Simulation summary

In5 Mg3 (Cmmm, #65), (221) facet, slab: large
functional: DFT-r2SCAN
*OH adsorption energy ΔE from r2SCAN: -1.58 eV
*OOH adsorption energy ΔE from r2SCAN: 2.82 eV
E_ads(OH) − E_ads(OOH) (r2SCAN): -4.407 eV

Ni1 Zn5 (P-62m, #189), (11-20) facet
functional: DFT-r2SCAN
*OH adsorption energy ΔE from r2SCAN: -0.20 eV
DFT-r2SCAN adsorption energy of atomic chlorine: -0.98 eV
r2SCAN adsorption energy of Cl relative to that of OH: -0.779 eV